Calculated properties

- amorphous SiO2 with 4.1 OH per nm², band of the bend of OH bonded to Si (mixed with the rock of CH3 bonded to C; rock of CH3 bonded to N; the highest in wavenumber of 3 such; 2 modes per cell) at the reacting site before the step (O)2Hf(NEtMe)2* + H2O → (O)2Hf(NEtMe)(OH)* + HNEtMe (earlier: Hf(NEtMe)4 binds at O-H and loses NEtMe as HNEtMe, then the grafted group loses NEtMe as HNEtMe to another O-H), 1.5 nm² cell: r2SCAN+rVV10 (remark: not checked against measurements; one small patch, and a learned potential made the glass) surface-normal component of the infrared intensity per cell 33 km/mol